First-principles data

Formula & Space group & Case & Functional & Remark & Result \\
\hline
orthorhombic BaCl2 & #62 & -2.4% (001) biaxial strain & PBEsol & - & longest Ba bond length in the first coordination shell 3.439 Å; lattice strain perpendicular to the (001) planes 2.095 % \\
orthorhombic Ba2TiSnO6 & #38 & - & r²SCAN & - & longest Ba bond length in the first coordination shell 2.985 Å \\
BaSrRu2O6 & Imm2 & -0.5% biaxial strain in the (001) plane & PBE & - & longest Ba bond length in the first coordination shell 3.076 Å; lattice strain perpendicular to the (001) planes 0.422 % \\
monoclinic BaPI & #9 & -1.2% (100) biaxial strain & PBEsol & doubtful & longest Ba bond length in the first coordination shell 3.485 Å \\
orthorhombic Ba2SrTi3O9 & #65 & -1% (001) biaxial strain & PBEsol & - & longest Ba bond length in the first coordination shell 2.813 Å; lattice strain perpendicular to the (001) planes 0.686 % \\
BaSrF2Cl2 & Imma & +1% uniaxial strain along [010] & PBE & - & longest Ba bond length in the first coordination shell 2.681 Å; strain averaged over the two transverse directions -0.314 % \\
orthorhombic BaTiO3 & - & -1% (001) biaxial strain & PBE & - & longest Ba bond length in the first coordination shell 3.067 Å; lattice strain perpendicular to the (001) planes 0.573 % \\
BaSrGa8 & C2/m & -2% uniaxial strain along [100] & PBE & - & longest Ba bond length in the first coordination shell 3.548 Å; strain averaged over the two transverse directions 0.589 % \\